Compound  Case  Theory  Remark  Result
H-terminated Ge(111)  reaction Si3H8(g) + H* → Si2H5* + SiH4(g) (exchange with a surface group; the molecule's Si atom gives one of its own H atoms to the leaving group, and takes the surface's) at a surface Ge atom, 1.25 nm² simulation cell  ωB97M-V//r2SCAN+rVV10 with a CCSD(T) cluster correction  not checked against measurements  E_ads of the unreacted molecule (negative = bound) -0.40 eV; ΔE_rxn from the separated reactants to the separated products -0.60 eV; reaction energy from separated reactants to adsorbed products, before desorption -0.82 eV; desorption energy E_des (gaseous product) 0.22 eV
SnF4(001)  ligand transfer F* + SiHCl(CH3)2 → Cl* + SiHF(CH3)2, which hands Cl to a top Sn atom (originally bonded to 6 F), 1.65 nm² cell  RPBE//r2SCAN+rVV10  not checked against measurements  adsorption energy E_ads prior to reaction, with negative values for exothermic adsorption -0.03 eV; ΔE_rxn (separated reactants → separated products) -0.54 eV; reaction energy from the separated reactants to the adsorbed products, before desorption -0.34 eV; desorption energy of the product molecule -0.21 eV
otherwise H-terminated Si(110)  reaction SiH2Br2(g) → SiH2Br* + Br* (dissociative adsorption) at two bonded surface atoms (bare Si and bare Si), computational cell spanning 1.25 nm^2  r2SCAN+rVV10  not checked against measurements  binding energy of the reactant to the surface (negative if bound) -0.51 eV; reaction energy ΔE (separated reactants → product) -2.57 eV
α-quartz SiO2(0001) with 9.7 geminal silanols per nm²  etch step (*O)2SiF2 + H2S(g) → (*O)SiF2(SH) + *OH (H2S breaking the Si-O back bond), 1.44 nm² cell  HSE06-D3(BJ)//r2SCAN+rVV10  not checked against measurements  adsorption energy ΔE_ads of the unreacted species (more negative = more strongly bound) -0.52 eV; product energy relative to the separated reactants 0.39 eV
H-covered 4H-SiC(000-1) with bilayer steps  reaction SiH4(g) + H* → SiH3* + H2(g) (exchange with a surface group; the molecule's Si atom gives one of its own H atoms to the leaving group, and takes the surface's) at a surface Si atom at a step's edge, 2.62 nm² cell  HSE06-D3(BJ)//r2SCAN+rVV10  not checked against measurements  E_ads of the unreacted molecule (negative = bound) -0.30 eV; ΔE_rxn from the separated reactants to the separated products 0.07 eV; reaction energy from separated reactants to adsorbed products, before desorption 0.04 eV; desorption energy E_des (gaseous product) 0.04 eV
β-phase Si3N4 (0001) surface functionalized with NH2 at 6.0 groups/nm² and NH at 6.0 groups/nm²  etch step (*N)2(*NH)Si(OH) + HCl(g) → (*N)2SiCl(OH)···*NH2 (HCl adding across the Si-N back bond (to *NH)), lateral cell size: 1.50 nm²  r2SCAN+rVV10  not checked against measurements  adsorption energy ΔE_ads of the unreacted species (more negative = more strongly bound) -0.60 eV
otherwise H-covered Ge(001)-2×1  reaction B2H6(g) → BH3* + BH3(g) (dissociative adsorption; one BH3 stays on the Ge atom) at the two atoms of one dimer (bare Ge and bare Si), 2.56 nm² cell  HSE06-D3(BJ)//r2SCAN+rVV10 with a ωB97M-V cluster correction  not checked against measurements  E_ads of the unreacted molecule (negative = bound) -0.33 eV; ΔE_rxn from the separated reactants to the separated products 0.16 eV
clean amorphous Al2O3 surface  reaction SiMe3(NMe2) → SiMe3* + NMe2* (dissociative adsorption), computational cell spanning 1.11 nm^2  r2SCAN+rVV10  not checked against measurements; one patch of a glass that a learned potential made  binding energy of the reactant to the surface (negative if bound) -1.97 eV; reaction energy ΔE (separated reactants → product) -2.20 eV; reaction energy (from the separated reactants to the product, at the best site found) -2.70 eV
clean TiO2(110) (rutile)  etch step COF2(g) → COF (on 1 O) + F (on 1 Ti) (COF2 breaking its C-F bond), in-plane supercell area: 1.15 nm2  ωB97M-V//r2SCAN+rVV10  not checked against measurements; sensitive to the slab's thickness  adsorption energy E_ads prior to reaction, with negative values for exothermic adsorption -0.74 eV; reaction energy relative to the separated reactants -1.89 eV
bare ruthenium (0001) facet  etch step O2(g) → 2 O (each on 3 Ru) (O2 breaking its O-O bond), in-plane supercell area: 1.01 nm2  rev-vdW-DF2//r2SCAN+rVV10  not checked against measurements  adsorption energy E_ads prior to reaction, with negative values for exothermic adsorption -2.32 eV; reaction energy relative to the separated reactants -5.66 eV
bare AlN(10-10)  reaction NH3(g) → NH2* + H* (dissociative adsorption; NH2 goes to the Al atom and H to the N atom) at two top atoms that surface each other across a trough (bare Al and bare N), 1.23 nm² simulation cell  rev-vdW-DF2//r2SCAN+rVV10  not checked against measurements  E_ads of the unreacted molecule (negative = bound) -1.82 eV; reaction energy from separated reactants to product -1.93 eV
bare bixbyite Y2O3(111)  ligand transfer O* + SOCl2 → O-SOCl* + Cl*, which hands Cl to a top Y atom (originally bonded to 5 O), 1.94 nm² cell  rev-vdW-DF2//r2SCAN+rVV10  not checked against measurements  adsorption energy E_ads prior to reaction, with negative values for exothermic adsorption -1.16 eV; reaction energy relative to the separated reactants -1.56 eV
OH-covered a-HfO2 with 6.7 OH nm⁻²  reaction O-H* + AlEt3 → O-AlEt2* + C2H6 (first ligand exchange), 1.19 nm² simulation cell  rev-vdW-DF2//r2SCAN+rVV10  not checked against measurements; one patch of a glass that a learned potential made  E_ads of the unreacted molecule (negative = bound) -1.66 eV; ΔE_rxn from the separated reactants to the separated products -2.99 eV; overall reaction energy at the best site found, separated reactants to separated products -3.24 eV; reaction energy from separated reactants to adsorbed products, before desorption -3.28 eV; desorption energy E_des (gaseous product) 0.28 eV
amorphous Si2N2O with surface concentrations [NH2] = 1.7 nm⁻², [OH] = 3.4 nm⁻² and [NH] = 3.4 nm⁻²  etch step (*NH)(*O)SiF2 + H2O(g) → (*NH)SiF2(OH) + *OH (H2O breaking the Si-O back bond; once the site has reacted with 1 HF), at the Si that starts bonded to F at 1.58, F at 1.60, O at 1.62 and N at 1.68 Å, whose 1.62 Å bond breaks, 1.18 nm² cell  r2SCAN+rVV10  not checked against measurements; one patch of a glass that a learned potential made; one site of one small amorphous model; the surface is metastable, as it has a lower form  adsorption energy ΔE_ads of the unreacted species (more negative = more strongly bound) -0.52 eV; net energy change from non-interacting reactants to product at the preferred site among those tested -0.45 eV